Calculated properties

- gas-phase dissociation InMeF → InF + CH3: r2SCAN-D4//ωB97X-D3(BJ) (remark: not checked against measurements) BDE at 0 K 0.50 eV